Simulation summary

[r2SCAN] Fe86Hf8C6 amorphous alloy (at.%) (remark: a learned potential made the glass): vibrational specific heat (harmonic, T = 100 K) = 0.213 J/(g K), vibrational specific heat (harmonic, T = 150 K) = 0.286 J/(g K), vibrational specific heat (harmonic, T = 200 K) = 0.325 J/(g K), vibrational specific heat (harmonic, T = 250 K) = 0.347 J/(g K), vibrational specific heat (harmonic, T = 300 K) = 0.360 J/(g K), vibrational specific heat (harmonic, T = 400 K) = 0.375 J/(g K)
[r2SCAN+rVV10] a-Ge5Te47S48 (at.%) (remark: a learned potential made the glass): vibrational specific heat (harmonic, T = 100 K) = 0.214 J/(g K), vibrational specific heat (harmonic, T = 150 K) = 0.253 J/(g K), vibrational specific heat (harmonic, T = 200 K) = 0.275 J/(g K), vibrational specific heat (harmonic, T = 250 K) = 0.287 J/(g K), vibrational specific heat (harmonic, T = 300 K) = 0.295 J/(g K), vibrational specific heat (harmonic, T = 400 K) = 0.303 J/(g K)
[r2SCAN+rVV10] amorphous In56Sn24Zn20 oxide (remark: a learned potential made the glass): vibrational specific heat (harmonic, T = 100 K) = 0.172 J/(g K), vibrational specific heat (harmonic, T = 150 K) = 0.249 J/(g K), vibrational specific heat (harmonic, T = 200 K) = 0.307 J/(g K), vibrational specific heat (harmonic, T = 250 K) = 0.350 J/(g K), vibrational specific heat (harmonic, T = 300 K) = 0.380 J/(g K), vibrational specific heat (harmonic, T = 400 K) = 0.418 J/(g K)
[r2SCAN+rVV10] a-(SiO2)0.837(B2O3)0.163 (remark: a learned potential made the glass; the cells have voids): vibrational specific heat (harmonic, T = 500 K) = 1.02 J/(g K), vibrational specific heat (harmonic, T = 600 K) = 1.10 J/(g K)
[r2SCAN+rVV10] a-Si0.6B0.22Al0.18O0.88N0.61 (remark: a learned potential made the glass): vibrational specific heat (harmonic, T = 500 K) = 1.02 J/(g K), vibrational specific heat (harmonic, T = 600 K) = 1.09 J/(g K)
[r2SCAN+rVV10] amorphous Si57C37H6 at 2.329 g/cm³ (remark: a learned potential made the glass): vibrational specific heat (harmonic, T = 100 K) = 0.207 J/(g K), vibrational specific heat (harmonic, T = 150 K) = 0.386 J/(g K), vibrational specific heat (harmonic, T = 200 K) = 0.543 J/(g K), vibrational specific heat (harmonic, T = 250 K) = 0.672 J/(g K), vibrational specific heat (harmonic, T = 300 K) = 0.773 J/(g K), vibrational specific heat (harmonic, T = 400 K) = 0.912 J/(g K)
[r2SCAN+rVV10] a-Hf0.5La0.39Si0.11O1.18N0.42 (remark: a learned potential made the glass): vibrational specific heat (harmonic, T = 500 K) = 0.339 J/(g K), vibrational specific heat (harmonic, T = 600 K) = 0.350 J/(g K)
[r2SCAN+rVV10] a-Ge50Te15S35 (at.%) (remark: a learned potential made the glass): vibrational specific heat (harmonic, T = 500 K) = 0.364 J/(g K), vibrational specific heat (harmonic, T = 600 K) = 0.367 J/(g K)